According to r2SCAN+rVV10, a Pm(0001) (P6$_{3}$/mmc)/ZrS$_{2}$(0001) (P-3m1) junction has a shortest distance across of 2.77 Å and an interface dipole of -2.05 eV.
According to r2SCAN+rVV10, a V$_{3}$Sn(111) (Pm-3n)/RbTmO$_{2}$(0001) (R-3m) junction has a shortest distance across of 3.77 Å and an interface dipole of 2.53 eV.
At the r2SCAN+rVV10 level, a ZrTe$_{2}$(0001) (P-3m1)/CdS(111)A (F-43m) junction shows a shortest distance across of 3.16 Å and an interface dipole of -0.33 eV.
According to r2SCAN+rVV10, a Ru$_{5}$Si$_{3}$(010) (Pbam)/Sc$_{2}$Se$_{3}$(001) (Fddd) junction has a shortest distance across of 2.40 Å and an interface dipole of 0.04 eV.
According to r2SCAN+rVV10, a PdCu$_{3}$(111) (Pm-3m)/ZrSe$_{2}$(0001) (P-3m1) junction has a shortest distance across of 2.44 Å and an interface dipole of -0.27 eV.
At the r2SCAN+rVV10 level, a Ta$_{2}$N(10-10) (P-31m)/Sb$_{2}$S$_{3}$(100) (Pnma) junction shows a shortest distance across of 2.35 Å and an interface dipole of -0.77 eV.
According to r2SCAN+rVV10, a Fe$_{2}$B(001) (I4/mcm)/ZnSiN$_{2}$(010) (Pna2$_{1}$) junction has a shortest distance across of 1.45 Å and an interface dipole of 1.29 eV.
According to r2SCAN+rVV10, a MgCu$_{2}$(110) (Fd-3m)/SrCN$_{2}$(01-12) (R-3m) junction has a shortest distance across of 2.02 Å and an interface dipole of 1.81 eV.
At the r2SCAN+rVV10 level, a ZrTe(11-20) (P-6m2)/AgInO$_{2}$(11-20) (R-3m) junction shows a shortest distance across of 1.88 Å and an interface dipole of -0.44 eV.
At the r2SCAN+rVV10 level, an Yb(110) (Fm-3m)/GaN(110) (F-43m) junction shows a shortest distance across of 2.14 Å and an interface dipole of -2.11 eV.
According to r2SCAN+rVV10, a BaAu$_{2}$P$_{4}$(001) (Fddd)/GaN(110) (F-43m) junction has a shortest distance across of 1.78 Å.
According to r2SCAN+rVV10, a CoSn(0001) (P6/mmm)/NbBO$_{4}$(110) (I4$_{1}$/amd) junction has a shortest distance across of 1.90 Å.
At the r2SCAN+rVV10 level, a Cu(110) (Fm-3m)/CuInSe$_{2}$(110) (I-42d) junction shows a shortest distance across of 2.31 Å and an interface dipole of -0.19 eV.
At the r2SCAN+rVV10 level, Pbcn W2C(010) on F-43m GaP(110) shows a shortest distance across of 1.98 Å and an interface dipole of -0.23 eV.
At the r2SCAN+rVV10 level, a Ru$_{2}$B$_{3}$(10-12) (P6$_{3}$/mmc)/TiS$_{2}$(0001) (P-3m1) junction shows a shortest distance across of 1.85 Å and an interface dipole of -0.82 eV.
At the r2SCAN+rVV10 level, a MoSi$_{2}$(001) (I4/mmm)/ZrGeO$_{4}$(001) (I4$_{1}$/a) junction shows a shortest distance across of 1.62 Å and an interface dipole of -0.06 eV.
At the r2SCAN+rVV10 level, Cmcm YGe(111) on C2/m Al2O3(100) shows a shortest distance across of 2.53 Å and an interface dipole of 0.32 eV.
According to r2SCAN+rVV10, a FePt(100) (P4/mmm)/Lu$_{2}$Si$_{2}$O$_{7}$(110) (C2/m) junction has a shortest distance across of 1.99 Å and an interface dipole of 0.81 eV.
At the r2SCAN+rVV10 level, a LiGa(100) (Fd-3m)/YPtSb(100) (F-43m) junction shows a shortest distance across of 2.49 Å and an interface dipole of -0.23 eV.
According to r2SCAN+rVV10, an Au(100) (Fm-3m)/ZrSiO$_{4}$(110) (I4$_{1}$/amd) junction has a shortest distance across of 2.37 Å and an interface dipole of 0.37 eV.
According to r2SCAN+rVV10, a C(111) (Fd-3m)/CeO$_{2}$(111) (Fm-3m) junction has a shortest distance across of 1.42 Å.
At the r2SCAN+rVV10 level, a MoTe$_{2}$(001) (P2$_{1}$/m)/SiB$_{3}$(010) (Imma) junction shows a shortest distance across of 2.55 Å and an interface dipole of -0.68 eV.
According to r2SCAN+rVV10, a Ta$_{4}$AlC$_{3}$(0001) (P6$_{3}$/mmc)/B$_{6}$P(01-12) (R-3m) junction has a shortest distance across of 2.35 Å and an interface dipole of 0.53 eV.
At the r2SCAN+rVV10 level, a Ti$_{3}$SiC$_{2}$(0001) (P6$_{3}$/mmc)/La$_{2}$O$_{3}$(0001) (P-3m1) junction shows a shortest distance across of 2.08 Å and an interface dipole of 3.03 eV.
At the r2SCAN+rVV10 level, a PtAl(100) (P2$_{1}$3)/GeS(001) (Pnma) junction shows a shortest distance across of 2.32 Å and an interface dipole of -0.11 eV.
According to r2SCAN+rVV10, a NbAs(101) (I4$_{1}$md)/La$_{2}$O$_{2}$Te(103) (I4/mmm) junction has a shortest distance across of 1.92 Å and an interface dipole of 1.83 eV.
According to r2SCAN+rVV10, an AuSn(10-11) (P6$_{3}$/mmc)/LaAsTe(101) (Pnma) junction has a shortest distance across of 2.84 Å and an interface dipole of 0.77 eV.
According to r2SCAN+rVV10, an YB$_{4}$(100) (P4/mbm)/Sc$_{2}$O$_{2}$S(0001) (P6$_{3}$/mmc) junction has a shortest distance across of 2.19 Å and an interface dipole of 0.10 eV.
At the r2SCAN+rVV10 level, a NbN(10-10) (P-6m2)/In$_{4}$Sn$_{3}$O$_{12}$(001) (P-1) junction shows a shortest distance across of 1.88 Å and an interface dipole of 0.82 eV.
At the r2SCAN+rVV10 level, a Pd$_{3}$Te$_{2}$(010) (Cmcm)/Ca$_{3}$PN(110) (Pm-3m) junction shows a shortest distance across of 2.07 Å and an interface dipole of 2.55 eV.
At the r2SCAN+rVV10 level, Fm-3m Ir(100) on Fm-3m LaN(100) shows a shortest distance across of 2.13 Å and an interface dipole of 3.09 eV.
According to r2SCAN+rVV10, an Er(0001) (P6$_{3}$/mmc)/GaSb(110) (F-43m) junction has a shortest distance across of 2.81 Å and an interface dipole of -0.91 eV.